r2SCAN ΔSCF on r2SCAN+rVV10 geometries gives an N atom (in C4H10NSi; bonded to 2 C and Si) of reacted SiMe2(NMe2)2 (split into C4H10NSi (on Ti), 2 × H (on Ti) and C2H6N (on Ti)) on adsorbate-free Ti(0001) (adsorbate coverage of 0.84 per nm²) (remark: not checked against measurements; other products may be lower) an initial-state part of the N 1s shift (relative to N bonded to 2 C and Si in gaseous SiMe2(NMe2)2, after adding the adsorbate-free surface's work function) of 1.80 eV. LC-ωPBE-D3(BJ)/SMD//B3LYP-D4 with no outer waters and a literature proton hydration energy predicts that the complexation equilibrium [NbO(OH)3(H2O)2] + H⁺ + Br⁻ ⇌ [NbOBr(OH)2(H2O)2] + H2O in aqueous medium (remark: not checked against measurements, and ωB97M-V/SMD's mean absolute error on binding constants is 9.3 log units) has a log K_eq at 25 °C of 6.2. HSE06 predicts that osmium incorporated on the gallium sublattice (Os_Ga) in beta-gallia [#12] (charge +2, spin 3/2, on the Ga site with 6 O at a mean 2.00 Å, about Cs symmetry, nucleus: Ga with 6 O at 1.90 to 2.19 Å, 3.14 Å from the atom with the most spin, mean of 2 alike) (remark: the isotropic part lacks core polarization) has a smallest-magnitude principal value of the ⁶⁹Ga hyperfine tensor of 27.1 MHz, a ⁶⁹Ga principal hyperfine coupling constant (second largest in magnitude) of 27.4 MHz and a largest-magnitude principal value of the ⁶⁹Ga hyperfine tensor of 32.2 MHz. LAK on r2SCAN geometries predicts that an O atom (bonded to 3 In; 3.04 Å from the defect) at an O vacancy holding one H (charge +1; as H on metal; the missing O was bonded to 3 In; nearest metals In at 2.0 Å, In at 2.3 Å, In at 3.4 Å, In at 3.6 Å and In at 3.8 Å) in a-In-Zn-O (cation ratio In:Zn = 2:1) (remark: such values missed their lab check; a learned potential made the glass) has a nuclear quadrupole coupling constant C_Q of ¹⁷O of 4.99 MHz. r2SCAN+rVV10 on rescaled rev-vdW-DF2 geometries predicts that Mn-doped stepped Ru(10-15) (one dopant atom on the Ru site 0.8 Å below the surface) (remark: the same calculation in rev-vdW-DF2 missed its lab check on pure metals; its moment differs between functionals, so its structure may too) has an E_sub (vs. free Mn atom and solid Ru) of -4.06 eV and a segregation energy ΔE_seg referenced to a like site 3.9 Å beneath the surface (negative values favour this site) of -0.59 eV. r2SCAN ΔSCF on HSE06 geometries predicts that a Si atom (bonded to 2 O at 1.61 to 1.62 Å, 1 S at 2.11 Å and 1 Si at 2.33 Å; bonded to the added S; 1.3 Å into the amorphous SiO2 from the interface) at a Si dangling bond (backed by two O and one Si) with added SH (charge 0; 2.1 Å into the amorphous SiO2 from the interface) in a stack of SiO2/Si(110) (remark: atoms' shifts narrowly missed their lab check; one small model of the interface; the frozen core made Si's shifts 12% too large in test molecules) has a ΔBE (Si 2p, same atom, with defect minus without) of 0.32 eV. CCSD(T) with a fixed core hole on r2SCAN+rVV10 geometries gives an O atom (bonded to H and C; O-C 1.43 Å) of gaseous ethylene glycol (free gas-phase molecule) an O 1s binding energy shift relative to O bonded to 2 H in gas-phase H2O of -0.63 eV. r2SCAN+rVV10 gives the hydroxylated (111) face of MgO with bromine in place of 3.3 of the original 13.1 bridge-bonded OH groups per square nanometer (surface area of 0.92 nm² per cell) an initial-state mean Bader charge of the surface magnesium atoms that go on to bond 1 added Br of 1.75 e, a mean net atomic charge (Bader) after modification, surface Mg with 1 added Br neighbors of 1.74 e, an initial mean bond distance to back-bonded O neighbours, intact bonds, for surface Mg that takes up 1 added Br of 2.067 Å and an average length of the unbroken Mg–O back bonds after surface modification, for surface Mg atoms with 1 added Br attached of 2.044 Å. r²SCAN gives I bound to the Al vacancy in ruthenium aluminide [#221] (I coordinated by 8 Ru and 6 Al, vacancy formation energy included, I from HI releasing H2, removed Al referenced to elemental Al) (remark: not checked against measurements) a solution energy without ZPE correction of 3.54 eV and a heat of solution with zero-point correction of 3.57 eV. LAK on r2SCAN geometries predicts that a Zn atom (bonded to 4 O at 1.89 to 2.14 Å) in a-Ga-Zn-O (cation ratio Ga:Zn = 1:1) (pristine structure from quench run 3) (remark: such values missed their lab check; a learned potential made the glass) has a ⁶⁷Zn quadrupole coupling C_Q (eQV_zz/h) of 18.3 MHz. HSE06-D3(BJ)//r2SCAN+rVV10 gives the reaction H2(g) + Cl* → H* + HCl(g) (exchange with a surface group; the molecule's H atom bonds to the surface group's Cl atom, and the rest of the molecule stays on the surface) at a surface Al atom on otherwise clean AlN(10-10) surface (H* on an N next to the site, 1.23 nm² cell) (remark: not checked against measurements) a ΔE_ads before reaction (negative if bound) of -0.35 eV and an overall reaction energy, from separated reactants to separated products of 2.43 eV. HISS predicts that a non-bridging O bonded to one Si, replaced by Cl, near the interface of a-SiO2 on single-layer MoS2 (a-SiO2 side of interface 1, d = 1.5 Å) (remark: one site in one model; shallow levels aren't counted) has a lowest-energy charge state throughout the monolayer MoS2 gap of 0.00 e. HSE06 on r2SCAN+rVV10 geometries predicts that wz-Zn0.67Mg0.33O with Ge and compensating vacancies on 4.17% and 4.17% of the cation lattice sites, respectively (fully relaxed, one Zn28Mg16Ge2O48 SQS, lowest unconstrained polarization switching pathway found for 48 f.u.) has a calculated energy band gap (at the transition state) of 3.08 eV. RPBE ΔSCF on r2SCAN+rVV10 geometries predicts that a surface Ir atom (bonded to 9 Ir, and to O of the adsorbate; 0.1 Å above the adsorbate-free surface's top heavy atom; one of 3 alike) beside the adsorbed product of the step OH* → O* + H* (earlier: OH is adsorbed alone) on adsorbate-free Ir(111) (adsorbate coverage of 0.98 per nm²) (remark: the product may have lower forms) has an Ir 4f7/2 BE (vs. E_F, one-point calibration to experiment) of 60.59 eV and an iridium 4f7/2 core-electron binding energy shift (ΔCEBE) from the same level in the substrate of -0.22 eV. RPBE on r2SCAN geometries predicts that Na on Hf's site in amorphous Hf41Si11N48 (mean over sites) (remark: not checked against measurements; a learned potential made the glass) has a substitutional defect formation energy (bulk Na and bulk Hf reservoirs) of 1.95 eV. LAK ΔSCF on r2SCAN geometries predicts that the O atom (of those within 4 Å) whose 1s level changes most at an O vacancy (charge +2) in amorphous In-Ga-Zn oxide (In:Ga:Zn = 1:3:2) (remark: not checked against measurements; a learned potential made the glass; some sites include a lasting rearrangement of the glass) has a 1-standard-deviation spread of the O 1s XPS chemical shift over 33 sites of 0.44 eV.